Calculated properties

Within PBEsol, Zn₅S₃Te₂ in C2 (ε_[010] = +3%, uniaxial) is found to have an effective mass of electrons of 0.12 m0.
A sheet of GeBiSbTe4 (+0.5% biaxial strain in its plane) was studied in WC, where its effective mass of electrons equals 0.09 m0.
Within r2SCAN+rVV10, Pb₂SnZr₃O₉ in P3̄m1 is found to have an effective mass of electrons of 0.31 m0.
ZrSn₂S₆ in C2/m was studied in PBEsol, where its effective mass of electrons equals 0.72 m0.
MgSc₂GeO₆ in P2₁/c (at a pressure of 15 GPa) was studied in r2SCAN, where its effective mass of electrons equals 1.97 m0.
LiOH in P4/nmm was studied in PBE+D3(BJ), where its effective mass of electrons equals 0.68 m0.
Within PBEsol, CdHgS₂ in Cm (+1% [100] uniaxial strain, lateral dimensions fixed) (remark: doubtful: the gap is so narrow that the bands may be inverted) is found to have an effective mass of electrons of 0.03 m0.
Within r2SCAN, YLaAl2O6 in P-3m1 (on the lattice of YLuAl2O6) (remark: doubtful) is found to have an effective mass of electrons of 3.74 m0.